single Pd atom adsorbed on monolayer MoTe$_{2}$ / r2SCAN+rVV10 / d(ad–Te), shortest, most stable site 2.54 Å / perpendicular height over the clean surface's highest atom, in the most favorable site 1.30 Å / Bader charge at the preferred adsorption site -0.18 e / adatom local spin magnetic moment, magnitude, by Hirshfeld analysis at the energetically most favorable site 0.00 μB